Computed values

| Formula | Functional | Remark | Result |
|---|---|---|---|
| Sb2Te2Se/MoO3 bilayer | r²SCAN+rVV10 | unreliable, as it has next to no gap | binding energy 15.9 meV/Å²; spacing 3.07 Å |
| MgCl2 on In2Se3-oct | r²SCAN+rVV10 | - | binding energy 9.76 meV/Å²; spacing 3.55 Å; interface dipole -0.0617 eV |